Calculated properties

Formula	Symmetry	Method	Remark	Highest optical phonon frequency at Γ [cm^-1]
PtCuAl4	C2/m	DFT (PBEsol)	without LO-TO splitting	320
Al3Ag7	P-1	PET-MAD-S 1.6 (machine-learned potential)	without LO-TO splitting	233
Co8Ta	I4/mmm	PET-OMat-S (machine-learned potential)	without LO-TO splitting	256
ZnCuRh2Sc4	R-3m	MACE-MPA-0 (machine-learned potential)	without LO-TO splitting	195
Zr6C5O	C2/m	DFT (PBEsol)	without LO-TO splitting	652
Sn2Ga3PtY3	P-62m	MACE-MPA-0 (machine-learned potential)	without LO-TO splitting	174
Co2Mn5	C2/c	MEAM (force field)	without LO-TO splitting	246
AuCsH3	I4/mmm	PET-MAD-S 1.6 (machine-learned potential)	without LO-TO splitting	2058
AgMgF4	P2_1/c	DFT (PBEsol)	without LO-TO splitting	475
AuBa3	R-3m	DFT (PBEsol)	without LO-TO splitting	92
WTaGe	P-62m	DFT (PBEsol)	without LO-TO splitting	313
RuLa2Si	R3m	PET-MAD-S 1.6 (machine-learned potential)	without LO-TO splitting	325
V3Ru3Ga2	R3m	DFT (PBEsol)	without LO-TO splitting	282
PtTa5	C2/m	EAM (force field)	without LO-TO splitting	163
Al6Ag	I4/mmm	MACE-MPA-0 (machine-learned potential)	without LO-TO splitting	254
Cs3H2F	I4/mmm	DFT (PBEsol)	without LO-TO splitting	608
IrFeB	Fdd2	MACE-MPA-0 (machine-learned potential)	without LO-TO splitting	705
V2Ba2O7	C2/m	DFT (PBEsol)	without LO-TO splitting	896
HfZrGa2	I41md	DFT (PBEsol)	without LO-TO splitting	258
Pd8NbTi2	C2/m	MACE-MPA-0 (machine-learned potential)	without LO-TO splitting	218
orthorhombic perovskite GaYO3	-	MACE-MPA-0+D3(BJ) (machine-learned potential)	without LO-TO splitting	657
Bi2MgBa2	Cmc2_1	PET-MAD-S 1.6 (machine-learned potential)	without LO-TO splitting	207
AlCoTi	I4mm	DFT (PBEsol)	without LO-TO splitting	355
In2Hf5	C2/m	r2SCAN meta-GGA	without LO-TO splitting	162